Computed values

We ran r2SCAN on a (100) film of Al2BP3 (about 7 Å thick (on the ordered crystal's own axes), with As for the outermost P) and found that its E$_{vac}$ − E$_{VBM}$ is 5.54 eV.
We ran HSE12 on a 2D slab of ordered GeSe$_{0.5}$Te$_{0.5}$ [#26] (1-layer slab) and found that its E$_{vac}$ − E$_{VBM}$ is 4.61 eV.